First-principles data

When TiCoAl (space group I4mm) is calculated with PBEsol+DMFT, the largest paramagnetic-state d-shell local moment at long times is 0.245 Bohr magnetons and the largest instantaneous d-shell magnetic moment is 1.640 Bohr magnetons. When a (110)-oriented surface of Fe₂AlSi (space group P4/mmm) (15.7 Å film) is calculated with PBEsol+DMFT, the largest paramagnetic-state d-shell local moment at long times is 1.027 Bohr magnetons, the largest instantaneous d-shell magnetic moment is 1.916 Bohr magnetons and the mass enhancement factor is 1.757. When Ba₆FeCoC₈ (space group P-1) is calculated with PBEsol+DMFT, the largest paramagnetic-state d-shell local moment at long times is 1.157 Bohr magnetons, the largest instantaneous d-shell magnetic moment is 1.826 Bohr magnetons and the mass enhancement factor is 2.530. When Cu6MnO8 (space group I4/mmm) is calculated with PBEsol+DMFT, the largest paramagnetic-state d-shell local moment at long times is 4.682 Bohr magnetons and the largest instantaneous d-shell magnetic moment is 4.718 Bohr magnetons.